First-principles data

r2SCAN meta-GGA predicts that MgGeP$_{2}$O$_{8}$ in C2/m, #12 has a specific heat at constant volume at 298 K of 0.655 J g⁻¹ K⁻¹.